Calculated properties

- (100) Cl2Cs2F4Rh surface [I4/mmm], 6.9 Å film: HSE06 γ_surf 0.12 J/m^2
- (110) F6KRb2Rh surface [Fm-3m], 12.6 Å film: SevenNet-l3i5+D3(BJ) (machine-learned potential) γ_surf 0.44 J/m^2
- (110) Cr3Si4 surface [I4/mmm], 4.3 Å film: mBEEF (remark: doubtful: it includes the strain energy of another functional's geometry) γ_surf 1.73 J/m^2
- (110) CoRu3V4 surface [P4/mmm], 10.5 Å film: r²SCAN (remark: doubtful) γ_surf 2.60 J/m^2
- Ca2RuH6 [Fm-3m], (111) surface, 8.2 Å film: MACE-MPA-0 (machine-learned potential) γ_surf 0.58 J/m^2
- (010) F4KMn surface [P2_1/c], 11.5 Å film: HSE06 γ_surf 0.28 J/m^2
- (110) Ru2TaTi3 surface [P4/mmm], 4.3 Å film: r2SCAN+SOC γ_surf 2.39 J/m^2
- (010) Cu6NiPt surface [C2/m], 3.6 Å film: SOGGA (remark: doubtful: it includes the strain energy of another functional's geometry) γ_surf 2.09 J/m^2
- (100) Au6HfMg5 surface [C2/m], 20.9 Å film: HSE06 (remark: doubtful: it includes the strain energy of another functional's geometry) γ_surf 0.86 J/m^2
- (10-10) In3Pd2Sc3 surface [P-62m], 19.2 Å film: OFR2 (remark: doubtful: it includes the strain energy of another functional's geometry) γ_surf 1.54 J/m^2
- (100) C5HfTi4 surface [C2/m], 8.9 Å film: HISS (remark: doubtful: it includes the strain energy of another functional's geometry) γ_surf 4.50 J/m^2
- (11-20) CdHg3Se2Te2 surface [R3m], 4.5 Å film: MACE-MPA-0 (machine-learned potential) γ_surf 0.09 J/m^2
- (11-20) Cu6InSn surface [P-6m2], 5.4 Å film: PBEsol γ_surf 1.12 J/m^2
- (001) Ca2CdO3 surface [Immm], 5.0 Å film: r²SCAN γ_surf 1.76 J/m^2
- Ba4TeI4 [C2/m], (001) surface, 10.3 Å film: BLYP (remark: doubtful: it includes the strain energy of another functional's geometry) γ_surf 0.08 J/m^2
- (11-20) NTaV surface [P3m1], 7.5 Å film: optPBE-vdW (remark: doubtful: it includes the strain energy of another functional's geometry) γ_surf 2.90 J/m^2
- Au2Sb [P63/mmc], (0001) surface, 12.8 Å film: TM γ_surf 1.37 J/m^2
- (11-20) AlNZr6 surface [R-3], 12.6 Å film: PET-OMAD-S (machine-learned potential) γ_surf 1.77 J/m^2
- (010) NbP2Ta surface [Pc], 9.4 Å film: MACE-MPA-0 (machine-learned potential) γ_surf 1.99 J/m^2
- Pd3Ag8 [C2/m], (100) surface, 8.6 Å film: r²SCAN γ_surf 1.24 J/m^2
- (100) CaGa3Ir surface [I4mm], 8.4 Å film: HSE06 (remark: doubtful: it includes the strain energy of another functional's geometry) γ_surf 0.89 J/m^2
- BaMg2P2O8 [P-3], (10-11) surface, 12.0 Å film: SevenNet-0 (machine-learned potential) γ_surf 0.45 J/m^2
- (10-10) AlRuZr surface [P-62m], 14.7 Å film: PBEsol γ_surf 1.97 J/m^2
- (11-20) Pb2S2SnTe surface [P-3m1], 6.4 Å film: PBEsol γ_surf 0.53 J/m^2
- (100) AlW surface [P4/nmm], 13.0 Å film: r2SCAN+SOC γ_surf 2.92 J/m^2
- Ag3Al [P-6m2], (11-20) surface, 4.3 Å film: EAM (force field) γ_surf 1.14 J/m^2
- Pd2AuSn4 [R-3m], (10-11) surface, 7.5 Å film: r2SCAN+SOC (remark: doubtful: it includes the strain energy of another functional's geometry) γ_surf 0.66 J/m^2
- (11-20) Al2As5B2In surface [R3m], 3.8 Å film: HSE06 (remark: doubtful: it includes the strain energy of another functional's geometry) γ_surf 0.35 J/m^2
- (11-20) La4STe3 surface [R-3m], 4.4 Å film: r²SCAN γ_surf 0.79 J/m^2
- (100) Pd7Pt3 surface [C2/m], 6.9 Å film: MS-PBEl (remark: doubtful: it includes the strain energy of another functional's geometry) γ_surf 1.92 J/m^2
- (100) As2CdSr2 surface [Cmc2_1], 4.4 Å film: PBEsol γ_surf 0.82 J/m^2
- (11-20) Cd4Se5Zn surface [R3m], 4.2 Å film: LDA (remark: doubtful: it includes the strain energy of another functional's geometry) γ_surf 0.36 J/m^2